DFT results

Sb-substituted Cu(110) (one host atom replaced in the top layer) by RPBE on rescaled rev-vdW-DF2 geometries (remark: the same calculation in rev-vdW-DF2 missed its lab check on pure metals) → substitution energy (Sb taken from gaseous SbH3 minus 3/2 H2, Cu returned to solid Cu) -2.09 eV, segregation energy (from the like site 3.7 Å deep, negative if this site is favored) -1.70 eV
4-atom W cluster on TiN(111), with a full layer of O in the places of the next N, and H on one O in three, putative global minimum, unreacted with the surface by RPBE (remark: the same calculation in r2SCAN+rVV10 missed its lab check; a much lower form may have been missed; rests on an intact structure that is metastable against reacting with the surface; an idealized termination) → energy per atom relative to the bulk metal 3.51 eV, binding energy per atom against free atoms (positive if bound) 4.15 eV, energy to split into adsorbed clusters of 2 and 2 atoms 4.99 eV
gaseous SnF2(OH)2, name: difluorodihydroxotin by ωB97M-V without VV10//ωB97X-D3(BJ) → dipole moment 0.51 D
the gas-phase dissociative electron attachment e⁻ + SnH(NH2)3 → SnH(NH2)2 + NH2⁻ by ωB97M-V//ωB97X-D3(BJ) (remark: not checked against measurements) → thermochemical threshold energy at 0 K 2.49 eV
an isolated pair of neutral Mn and Zn atoms, lowest electronic state found, relative to the separate atoms by scalar-relativistic MP2 (remark: not checked against measurements) → interaction energy (1.3 Å apart) 26.83 eV, interaction energy (1.4 Å apart) 18.38 eV, interaction energy (1.5 Å apart) 12.72 eV, interaction energy (1.6 Å apart) 8.764 eV, interaction energy (2 Å apart) 2.693 eV, interaction energy (2.2 Å apart) 1.511 eV
surface-fluorinated monoclinic HfO2(-111) (F coverage: 18.3 atoms/nm²), ligand transfer F* + Zn(C2H5)2 → C2H5* + ZnF(C2H5), which hands C2H5 to a top Hf atom (originally bonded to 5 F and 3 O), A = 1.31 nm² per surface cell by ωB97M-V//r²SCAN+rVV10 (remark: r2SCAN+rVV10 missed its lab check on barriers; a higher saddle may lie on the way; the starting site has a lower form; the surface is metastable, as it has a lower form) → activation barrier (from the adsorbed state) 0.27 eV, transition-state energy (relative to the separated reactants) -0.32 eV, reverse barrier (from the adsorbed products) 0.21 eV, overall barrier (largest rise from any state to a later one, desorption included) 1.65 eV
VSi2 (P6222), P on Si's site by r2SCAN → relaxation volume (243-site supercell) -1.2 Å³, distance from the defect atom to the nearest V atom 2.44 Å, Bader charge of the P defect atom -1.11 e
reaction SiI* → I* + Si* on Si-terminated C49-TiSi2(021) (axes a < c < b) by rev-vdW-DF2 (remark: the barrier may be too low, as DFT didn't follow the whole path) → Si-I distance in the transition state (breaking bond) 3.19 Å, magnitude of the transition state's imaginary frequency (rigid slab) 23 cm-1, net Bader charge on the adsorbate in the transition state -0.51 e, zero-point correction to the forward barrier -0.01 eV
Cu9S5 (R-3m), r2SCAN structure by PBEsol → ballistic conductance per area (across the (0001) plane) 0.161 ×10¹⁵ S/m², ballistic conductance per area (across the (10-10) plane) 0.288 ×10¹⁵ S/m², ballistic conductance per area (across the (11-20) plane) 0.283 ×10¹⁵ S/m², ballistic conductance per area (across the (10-11) plane) 0.286 ×10¹⁵ S/m²
dissociative electron ionisation of an isolated BF2I molecule giving neutral BFI, F⁺ and 2 outgoing electrons by CCSD(T)//ωB97X-D3(BJ) (remark: not checked against measurements) → thermochemical threshold energy at 0 K 24.42 eV
gas-phase dissociative electron attachment e⁻ + PdCp(OH) → PdCp⁻ (rearranged) + OH by ωB97M-V//ωB97X-D3(BJ) (remark: not checked against measurements; a ground state's spin is unsure) → thermochemical threshold energy at 0 K 1.30 eV
gaseous Ta(NtBu)(NMe2)3, name: (tert-butylimido)tris(dimethylamido)tantalum by ωB97M-V without VV10//ωB97X-D3(BJ) → dipole moment 1.47 D
B4 zinc monoxide, copper–vacancy complex (CuZn–VO), charge +2, spin 1/2, about Cs symmetry, nucleus: Cu with 3 O at 1.85 to 1.89 Å, part of the defect and with the most spin by r²SCAN on HSE06 geometries (remark: transition-metal guests' couplings missed their lab check; the orbital term is left out, and may be large) → axial ⁶³Cu hyperfine coupling b (A∥ = a + 2b) -225 MHz
ionizing electron–NbO(NH2)3 collision in the gas phase that yields the NbO(NH2)2 cation, a neutral NH2 fragment and 2 free electrons by r²SCAN-D4//ωB97X-D3(BJ) (remark: not checked against measurements; a structure keeps a stray imaginary mode) → thermochemical threshold energy at 0 K 10.84 eV
H-terminated Si(100)-(2×1) (one H per dimer atom), I atom (in H2ISi; bonded to Si) of the adsorbed product of the step Si-H* + SiH2I2 → Si-SiH2I* + HI, surface coverage 0.85 nm⁻² by r²SCAN ΔSCF on r²SCAN+rVV10 geometries (remark: its lab check passed, but had no case like this; the product may have lower forms) → core-level I 3d5/2 binding energy (from the vacuum level of the adsorbate-free surface, calibrated to one measured line) 624.78 eV
Ru(0001) (clean) vs. a-TiO2 (4.1 OH nm⁻²), initial uptake of (ethylcyclopentadienyl)(pyrrolyl)ruthenium with no inhibitor, precursor partial pressure 10 Pa by transition-state theory on rev-vdW-DF2//r²SCAN+rVV10 (no better than guessing on published processes) (remark: this method missed its lab check on sticking probabilities; first steps on ideal surfaces, not a film's selectivity; one patch of a glass that a learned potential made; the limits are for a further step that takes 1 s or no time; this approach missed its lab check on selectivity; uptake on Ru(0001) may be too high) → lower limit of log10 of the uptake rate on Ru(0001) over that on TiO2 (250 °C) 0.0, lower limit of log10 of the uptake rate on Ru(0001) over that on TiO2 (350 °C) 0.0, upper limit of log10 of the uptake rate on Ru(0001) over that on TiO2 (250 °C) 1.2, upper limit of log10 of the uptake rate on Ru(0001) over that on TiO2 (350 °C) 1.8
tetragonal Cu4La3O2P4 (I4/mmm), cell and coordinates from the r²SCAN meta-GGA by LAK + Boltzmann transport with a constant mean free path (remark: not checked against measurements) → transverse orbital magnetoresistance Δρ/ρ (averaged over three axes, with field times mean free path at 100 T nm) 1.1 %, transverse orbital magnetoresistance Δρ/ρ (averaged over three axes, with field times mean free path at 1000 T nm) 44 %, longitudinal orbital magnetoresistance Δρ/ρ (averaged over three axes, with field times mean free path at 100 T nm) 0.40 %, longitudinal orbital magnetoresistance Δρ/ρ (averaged over three axes, with field times mean free path at 1000 T nm) 6.5 %
aqueous-phase deprotonation reaction [Pd(OH)2(H2O)4]²⁺ → [Pd(OH)3(H2O)3]⁺ + H⁺ by r²SCAN-D4/SMD//B3LYP-D4 with no outer waters and a literature proton hydration energy (remark: the same calculation in ωB97M-V/SMD missed its lab check; the method's mean absolute error on like measurements is 4.0 log units) → pKa at 25 °C -8.7
hydroxylated monoclinic ZrO2(-111), with 4.5 bridging OH per nm², reaction O-H* + MoO2Cl2 → O-MoOCl2(OH)*, 1.33 nm² cell by r²SCAN+rVV10 → length of the new H-O bond in the product 0.97 Å, length of the new Mo-O bond in the product 1.77 Å
Hdmap adsorbed on Al-terminated θ-CuAl2(001), Hdmap: 1-dimethylamino-2-propanol by detailed balance with unit sticking on rev-vdW-DF2 (remark: this method missed its lab check on binding energies) → log10 of the desorption rate constant in s⁻¹ (200 °C) 6.0, log10 of the desorption rate constant in s⁻¹ (300 °C) 8.2, log10 of the desorption rate constant in s⁻¹ (400 °C) 9.7
ZrO2:Lu (6.25 cat%) in the monoclinic P21/c phase with compensating V_O on 1.56% of sites, fully relaxed, single Zr30Lu2O63 SQS by LDA (remark: not checked against measurements) → shortest edge of the pseudocubic cell 5.102 Å, middle edge of the pseudocubic cell 5.185 Å, longest edge of the pseudocubic cell 5.253 Å
non-crystalline Na2Si2O5, reaction Si-O + H2O → Si-OH + H-O of one molecule with one Si-O bond, for one 1.57 Å Si–O bond chosen for a low-energy transition state, attacked Si bonded to 4 O, leaving O bonded to 1 Si and 3 Na at 119°, 119° and 120° to that bond by transition-state theory on r²SCAN+rVV10 (remark: not checked against measurements; a learned potential made the glass; other bonds change too; may be several orders of magnitude too high; the search is unsure in glasses with a metal; includes the molecule's move from another atom, where it may react more easily; the attacked bond doesn't fully break; no tunnelling or back reaction) → log10 of the rate constant in s⁻¹ (once the molecule is beside the bond, 25 °C) -6.5
polar o-phase ZrO2 (Pca2_1) doped with Ca on 3.12% of cation sites, with 1.56% of the O sites vacant for charge compensation and a further 1.56% vacant uncompensated, zero pressure, single Zr31CaO62 SQS realization, lowest switching path found with all atoms free to move independently, 32 f.u. by HSE06 on r²SCAN+rVV10 geometries (remark: not checked against measurements; a path that begins at a vacancy wasn't tried) → switching barrier 30.1 meV per formula unit
the aqueous cleavage of the Si-O bond of Si(OH)2-O in the ring Si(OH)2O(SiH2O)2 (a cluster model of strained SiO2) by water (helped by H3PO4), 3 further explicit waters, etchant at 1 mol/L, associative path by r²SCAN-D4/SMD//B3LYP-D4 (remark: this method missed its lab check) → Gibbs energy of the reactant complex relative to the separated reactants (25 °C) 19.0 kJ/mol, Gibbs energy of the first transition state relative to the separated reactants (Si-O forms, 25 °C) 67.7 kJ/mol, Gibbs energy of the first intermediate relative to the separated reactants (adduct, 25 °C) 53.2 kJ/mol, Gibbs energy of the second intermediate relative to the separated reactants (adduct, 25 °C) 55.8 kJ/mol, Gibbs energy of the third transition state relative to the separated reactants (Si-O breaks and H transfer, 25 °C) 64.2 kJ/mol, Gibbs energy of the product complex relative to the separated reactants (25 °C) 3.8 kJ/mol
bare Ir(111) surface, C atom (bonded to F and 2 C, and to Ir of the surface; one of 2 alike) of intact adsorbed hexafluorobutadiene, surface coverage 0.98 nm⁻² by r²SCAN ΔSCF on r²SCAN+rVV10 geometries (remark: its lab check passed, but had no case like this) → core-level C 1s binding energy (from the Fermi level, calibrated to one measured line) 285.29 eV
one Re atom on free-standing graphene with a six-atom hole (one ring), where it lands by r²SCAN+rVV10 (remark: this method missed its lab check) → distance from the sheet's mid-plane 0.00 Å
C adlayer on the Ru(10-11) surface, lateral cell area: 0.93 nm² by optB88-vdW//rev-vdW-DF2 (remark: lies above a mixture of thinner and denser layers in rev-vdW-DF2) → mean formation energy per adsorbate (9.7 per nm², against CH4(g) and H2(g)) 1.57 eV
Ti substituting for Mo in free-standing monolayer 2H-MoTe2 by r²SCAN+rVV10 (remark: not checked against measurements) → formation energy when neutral (from hcp Ti and bcc Mo) -0.64 eV
P substituting for Se in free-standing monolayer 2H-WSe2 by rev-vdW-DF2 (remark: a lower bound, as the guest's own compounds aren't counted; not checked against measurements) → formation energy when neutral (W-rich, with P from black P) 0.66 eV, formation energy when neutral (Se-rich, with P from black P) 1.40 eV
hydrogen interstitial defect in a-In-Zn-O, In/Zn = 2/1, realization no. 6 of the 168-atom cell, electron chemical potential at the CBM, atomic reference ½H2 by HSE06 (relaxed in HSE06) (remark: a learned potential made the glass; not checked against measurements; includes a lasting rearrangement of the glass) → formation energy at the most stable site (charge -1, as a hydroxyl beside two trapped electrons) 0.40 eV
Al–N bond rupture by aqueous HCl attack on the [Al(OH)3–NH2]⁻ cluster used to model AlN in alkali, pathway with the new ligand coordinating to the metal first, 3 additional explicit waters, preformed etchant complex at 1 mol/L by ωB97M-V/SMD//B3LYP-D4 (remark: this method missed its lab check; includes the metal's uptake of water; the metal may hold too few waters) → Gibbs energy of the reactant complex relative to the separated reactants (25 °C) -109.7 kJ/mol, Gibbs energy of the first transition state relative to the separated reactants (Al-Cl forms, 25 °C) -100.7 kJ/mol, Gibbs energy of the intermediate relative to the separated reactants (with the bond whole and a new group other than water on the metal, 25 °C) -109.1 kJ/mol, Gibbs energy of the second transition state relative to the separated reactants (Al-N breaks, 25 °C) -70.1 kJ/mol, Gibbs energy of the product complex relative to the separated reactants (25 °C) -87.9 kJ/mol
SrRuO3/t-BaTiO3 (P4mm)/SrRuO3 (001) junction with SrO-terminated electrodes at zero bias (short circuit), tFE = 17 cation layers, TiO2-terminated, film strain εxx = εyy = -0.6%, cubic perovskite SrRuO3 strained to the FE lattice, sharp interfaces, single domain by PBEsol with a finer k-mesh on r²SCAN+rVV10 geometries (remark: the same calculation in HSE06 missed its lab check; sensitive to spin; a band edge may be pinned at the Fermi level) → electron barrier (interface that the polarization points away from) 0.92 eV, electron barrier (interface that the polarization points toward) 0.12 eV, hole barrier (interface that the polarization points away from) 0.90 eV, hole barrier (interface that the polarization points toward) 1.70 eV